Simulation summary

formula  method  remark  result
isolated Ag adatom on an unsupported InSe monolayer  rev-vdW-DF2  a carrier spreads over the cell; not checked against measurements  formation enthalpy of the neutral defect with respect to fcc Ag 1.74 eV
P on S's site in free-standing monolayer MoS2 (2H) under 2% biaxial compression  rev-vdW-DF2  a lower bound, as the guest's own compounds aren't counted; not checked against measurements  E_f(q=0) under Mo-rich conditions with black P as the P reference 0.73 eV; E_f(q=0) under S-rich conditions with black P as the P reference 2.05 eV
Zn on Hf's site in free-standing monolayer 1T-HfS2  rev-vdW-DF2  not checked against measurements  formation energy when neutral (from hcp Zn and hcp Hf) 5.28 eV
N on Te's site beside N on Te's site in the same plane in free-standing monolayer 2H-MoTe2  HSE06  not checked against measurements  neutral-state formation energy with gaseous N2 and solid tellurium as the reference phases 2.37 eV
neighbouring Cd_B + V_N pair in unsupported monolayer h-BN  rev-vdW-DF2  depends on the cell's size; not checked against measurements  formation energy when neutral (from hcp Cd, α-B and N2 gas) 9.06 eV
Bi_Mo in free-standing monolayer 2H-MoSe2  r²SCAN+rVV10  not checked against measurements  formation energy when neutral (from solid Bi and bcc Mo) 5.17 eV
Nb on W's site beside P on S's site in free-standing monolayer 2H-WS2  HSE06  not checked against measurements  formation energy when neutral (from bcc Nb, black P, bcc W and α-S) 1.63 eV